Within r2SCAN+rVV10, the band of the skeletal bend at CH bonded to two C and Ru (mixed with the antisymmetric Ru-C stretch of CH bonded to two C and Ru; one mode per cell) at the reacting site after the step O-H* + Ru(EtCp)(dmpd) → O-Ru(EtCp)* + Hdmpd (dmpd = 2,4-dimethylpentadienyl) on hydroxylated α-cristobalite SiO2(101) (single silanols, 4.9 OH/nm²) (1.6 nm² supercell) (remark: the product may have lower forms) is found to have a portion of the band attributable to the stated motion of 51 %.